Computed values

We ran r2SCAN meta-GGA on Fe2GaC in P63/mmc and found that its energy of formation is 0.1 eV/atom.

We ran r2SCAN meta-GGA on NaLi6Ni2N3 in P-3m1 and found that its energy of formation is -0.4 eV/atom.